First-principles data

## tetragonal SrAg6Sn2 (P4/mmm)
HSE06 results
N(E) within ~0.4 eV of E_F: 0.252 states/eV per atom

## cubic ScTaFe4 (F-43m), neutral missing Ta atom, calculated in a cell of 24 atoms
HSE06 results
N(E) within ~0.4 eV of E_F: 0.516 states/eV per atom
degree of spin polarisation around E_F: -14.83 %
net magnetic moment of the simulation cell (spin only): 32.68 Bohr magnetons
largest atomic spin magnetic moment: 2.842 Bohr magnetons

## rhombohedral ZnHfN2 (R-3m), (11-20) surface plane, d_slab = 6.6 Å
r2SCAN results
electron affinity χ: 2.51 eV

## tetragonal NdRhSi3 (I4mm)
PBEsol results
cell length a: 4.162 Å
lattice constant c: 9.796 Å

## orthorhombic Mg2Y3Au3Zn (Amm2), (010) surface plane, d_slab = 6.5 Å
BEEF-vdW results
remark: doubtful: it includes the strain energy of another functional's geometry
specific surface energy: 1.24 J/m²

## SrSnF6 (R-3), neutral F vacancy, 32-atom cell
r²SCAN+rVV10 results
net magnetic moment of the simulation cell (spin only): 1 Bohr magnetons

## cubic Ba2ScAuO6 (Fm-3m), F substitutional on O, 1 out of 24
mBEEF results
net magnetic moment of the simulation cell (spin only): 1 Bohr magnetons
largest atomic spin magnetic moment: 0.402 Bohr magnetons

## cubic RuSn (Pm-3m), (110) surface plane, d_slab = 13.6 Å
r²SCAN+SOC results
workfunction: 4.64 eV

## Ge6SSeTe4 (P3m1)
MS2 results
computed maximum gap around the Fermi energy: 0.417 eV
computed HOMO-LUMO gap: 0.417 eV

## tetragonal SiGeO4 (I-4)
HSE06+BSE results
median energy of optical excitations: 10.58 eV

## CaRuP (P4/nmm)
AM05 results
remark: doubtful: it includes the strain energy of another functional's geometry
formation enthalpy: -0.87 eV/atom

## Nb2WCo9 (P4/mmm), neutral W vacancy, 48-atom cell
r2SCAN results
remark: doubtful: the average over energy may be far from the value at the Fermi level itself, and can even change the other way
N(E) within ~0.4 eV of E_F: 0.958 states/eV per atom